Within PET-OMat-S (machine-learned potential), the CuCrS2 (11-20) surface (R3m) (3.5 Å film) is found to have a surface energy γ of 0.41 J/m². The (101) surface of Sc2Co (I4/mcm) (6.3 Å film) was studied in r2SCAN (remark: doubtful: it includes the strain energy of another functional's geometry), where its surface energy γ equals 1.43 J/m². Within PET-MAD-S 1.6 (machine-learned potential), the CdMgSTe (11-20) surface (P3m1) (4.3 Å film) is found to have a surface energy γ of 0.28 J/m². The (11-20) surface of InGa3As2Sb2 (P3m1) (4.3 Å film) was studied in r2SCAN, where its surface energy γ equals 0.36 J/m². the MnP-type PtGe (001) surface (Pnma) (9.1 Å film) was studied in LDA (remark: doubtful: it includes the strain energy of another functional's geometry), where its surface energy γ equals 1.50 J/m². the GaAlO3 (10-11) surface (R-3) (8.1 Å film) was studied in PBE+D3(BJ), where its surface energy γ equals 2.10 J/m². The (110) surface of MnFePdSi (F-43m) (8.2 Å film) was studied in r2SCAN (remark: doubtful: it includes the strain energy of another functional's geometry), where its surface energy γ equals 1.73 J/m². The (10-10) surface of NiAs-type NiBi (P63/mmc) (10.9 Å film) was studied in LDA, where its surface energy γ equals 1.10 J/m². The (010) surface of Al6P2As3Sb (Cm) (18.2 Å film) was studied in PBEsol (remark: doubtful: it includes the strain energy of another functional's geometry), where its surface energy γ equals 0.74 J/m². Within RPBE, the Ag3Pd (111) surface (Pm-3m) (4.7 Å film) (remark: doubtful: it includes the strain energy of another functional's geometry) is found to have a surface energy γ of 0.83 J/m². The (100) surface of PtAl2 (I4/mcm) (9.1 Å film) was studied in MEAM (force field), where its surface energy γ equals 0.85 J/m². Within Buckingham (force field), the (100) surface of TiO2-II (Pbcn) (4.6 Å film) is found to have a surface energy γ of 2.42 J/m². When TiO2 (rutile, P42/mnm) is measured, the mean surface energy is 2.2 J/m² (surface enthalpy). The (10-11) surface of Li2HfN2 (P-3m1) (10.0 Å film) was studied in optB88-vdW (remark: doubtful: it includes the strain energy of another functional's geometry), where its surface energy γ equals 2.46 J/m². the Ag2CdSn (010) surface (P21/m) (4.8 Å film) was studied in PET-MAD-S 1.6 (machine-learned potential), where its surface energy γ equals 0.64 J/m². Within PBE, the zinc-blende InN (110) surface (3.6 Å film) is found to have a surface energy γ of 1.05 J/m². The (100) surface of Pb5Se4Te (C2/m) (18.9 Å film) was studied in PBEsol, where its surface energy γ equals 0.44 J/m². Within PBEsol, the KYS2 (11-20) surface (R-3m) (8.1 Å film) (remark: doubtful: it includes the strain energy of another functional's geometry) is found to have a surface energy γ of 0.70 J/m². Within PBE+D3(BJ), the ordered Cs0.5Rb0.5Cl (110) surface (P4/mmm) (13.5 Å film) (remark: doubtful: it includes the strain energy of another functional's geometry) is found to have a surface energy γ of 0.16 J/m². the GaAl2Sb3 (010) surface (Imm2) (6.5 Å film) was studied in PBEsol, where its surface energy γ equals 0.68 J/m². Within PBE+D4, the In2B (001) surface (Pnnm) (7.6 Å film) (remark: doubtful: it includes the strain energy of another functional's geometry) is found to have a surface energy γ of 0.91 J/m². the 2H-AlP (11-20) surface (9.7 Å film) was studied in LDA (remark: doubtful: it includes the strain energy of another functional's geometry), where its surface energy γ equals 0.99 J/m². the LuTaO4 (010) surface (Pc) (15.1 Å film) was studied in revPBE (remark: doubtful: it includes the strain energy of another functional's geometry), where its surface energy γ equals 0.11 J/m². the Li2Ag (11-20) surface (R3m) (7.4 Å film) was studied in PBEsol (remark: doubtful: it includes the strain energy of another functional's geometry), where its surface energy γ equals 0.61 J/m². The (010) surface of BaNi2As2 (C2/m) (8.4 Å film) was studied in PBE, where its surface energy γ equals 0.60 J/m². the ordered Ga0.5Al0.5As (100) surface (C2) (8.1 Å film) was studied in LDA (remark: doubtful: it includes the strain energy of another functional's geometry), where its surface energy γ equals 0.85 J/m². the W2MoSi6 (100) surface (C2/m) (5.9 Å film) was studied in PBE (remark: doubtful: it includes the strain energy of another functional's geometry), where its surface energy γ equals 2.43 J/m². Within PET-OMat-S (machine-learned potential), the WSiGe (010) surface (Pmmn) (12.0 Å film) is found to have a surface energy γ of 1.64 J/m². Within PBE, the zinc-blende GaP (110) surface (F-43m) (3.8 Å film) (remark: doubtful: it includes the strain energy of another functional's geometry) is found to have a surface energy γ of 0.62 J/m². Experimentally, it has a surface energy of 0.94 J/m² ((110) face, fracture energy, fracture experiments). Within PET-OMAD-S (machine-learned potential), the Pt2Sn3 (0001) surface (P63/mmc) (13.0 Å film) is found to have a surface energy γ of 0.84 J/m². Within MACE-MPA-0 (machine-learned potential), the Fe2RhCo (001) surface (Cmcm) (6.2 Å film) is found to have a surface energy γ of 2.03 J/m². Within PBE, the B1 ZrN (110) surface (11.4 Å film) is found to have a surface energy γ of 2.56 J/m². the TiNb3Ru6Al2 (10-10) surface (P-3m1) (11.3 Å film) was studied in r2SCAN (remark: doubtful: it includes the strain energy of another functional's geometry), where its surface energy γ equals 2.85 J/m².